With HSE06 hybrid DFT, we obtain for SmSI in R-3m (remark: 4f levels left out) a calculated band gap of 3.3 eV. Calculations on CeCu6O8I in Fm-3m, no. 225 with HSE06 hybrid DFT yield a calculated band gap of 0.0 eV. With HSE06 hybrid DFT, we obtain for Sb2Se in P1, no. 1 a calculated band gap of 0.7 eV. Calculations on SrCuZnF6 in C2 with r2SCAN meta-GGA yield a calculated band gap of 1.4 eV. With HSE06 hybrid DFT, we obtain for Ag4HfF10 in I4/m, no. 87 a calculated band gap of 0.3 eV. With GW (G0W0 from r2SCAN), we obtain for SrBi2O4 in C2/m a calculated band gap of 4.2 eV. Calculations on NaSr2UF8 in I4/mmm, no. 139 with r2SCAN+U yield a calculated band gap of 1.6 eV. With r2SCAN+U, we obtain for Zn2TiWO6 in R3, no. 146 a calculated band gap of 1.2 eV. With r2SCAN meta-GGA, we obtain for SrAgScSe3 in C2/m a calculated band gap of 0.6 eV. With HSE06 hybrid DFT, we obtain for Ra2ZnPuO6 in Fm-3m, no. 225 a calculated band gap of 2.7 eV. Calculations on CsLi6IrO6 in R-3m, no. 166 with HSE06 hybrid DFT yield a calculated band gap of 1.7 eV. With HSE06 hybrid DFT, we obtain for Na3WO3F3 in R3, no. 146 a calculated band gap of 6.2 eV.